CuAlSeTe (space group Cc, No. 9); DFT (LDA); heat of formation -0.45 eV atom⁻¹
MgZrSe2 (space group P63/mmc); SevenNet-l3i5 (machine-learned potential); heat of formation -1.19 eV atom⁻¹
CdPb3Se2STe (space group Cm); DFT (PBEsol); heat of formation -0.38 eV atom⁻¹
AuGeAs2 (space group C2/m, No. 12); TM; heat of formation 0.05 eV atom⁻¹
Ge4SnC3 (space group P3m1); LAK (remark: doubtful: it includes the strain energy of another functional's geometry); heat of formation 0.74 eV atom⁻¹
Mg-Cd-Sc-Zr compound MgCdSc8Zr2 (space group I4/mmm, No. 139); DFT (PBEsol); heat of formation -0.05 eV atom⁻¹
Tl2SiSe3 (space group P-1, No. 2); DFT (LDA) (remark: doubtful: it includes the strain energy of another functional's geometry); heat of formation -0.38 eV atom⁻¹
Cu3PSe4 (space group P-43m, No. 215); r2SCAN+SOC; heat of formation -0.17 eV atom⁻¹
Mg-Ti-Ga compound Mg2TiGa (space group P4/mmm, No. 123); MACE-MPA-0 (machine-learned potential); heat of formation -0.14 eV atom⁻¹
Ba2Sr2InGa3Al4 (space group I4mm); r2SCAN+D3(BJ)+SOC (remark: doubtful: it includes the strain energy of another functional's geometry); heat of formation -0.44 eV atom⁻¹
Cu2GeSSe2 (space group Cmc2_1, No. 36); DFT (LDA) (remark: doubtful: it includes the strain energy of another functional's geometry); heat of formation -0.27 eV atom⁻¹
W4Si7Ge (space group Imm2, No. 44); DFT (r2SCAN); heat of formation -0.25 eV atom⁻¹
In2B2N2SbAs (space group Cm, No. 8); DFT (PBEsol); heat of formation 0.04 eV atom⁻¹
Cd2Be2SSe3 (space group Amm2, No. 38); DFT (LDA) (remark: doubtful: it includes the strain energy of another functional's geometry); heat of formation -0.66 eV atom⁻¹
Al4NAs2Sb (space group I-4, No. 82); DFT (LDA) (remark: doubtful: it includes the strain energy of another functional's geometry); heat of formation -0.50 eV atom⁻¹
Ti-Pd-Al compound TiPdAl5 (space group P4/mmm, No. 123); BLYP (remark: doubtful: it includes the strain energy of another functional's geometry); heat of formation -0.45 eV atom⁻¹